Calculated properties

Calculations on SiH3(NMe2) adsorbed on α-cristobalite SiO2(101) with 4.9 single silanols per nm² (molecular adsorbate, areal density 0.61 nm⁻²) with RPA+rSE@PBEsol//r²SCAN+rVV10 (remark: not checked against measurements) yield a ΔE_ads (negative means binding) of -0.70 eV.

With r2SCAN meta-GGA, we obtain for an In atom (bonded to 5 O; 3.12 Å from the defect) at an O vacancy (charge +2; the missing O was bonded to 1 In, 1 Ga and 1 Zn; nearest metals In at 2.5 Å, Zn at 2.7 Å, Ga at 2.8 Å, Zn at 3.0 Å and In at 3.1 Å) in amorphous InGaZnO4 of low density (5.24 g/cm³) (remark: such values missed their lab check, which had only other elements; a learned potential made the glass) a ¹¹⁵In quadrupolar coupling constant C_Q of 174 MHz and an electric-field-gradient (EFG) asymmetry η of 0.78.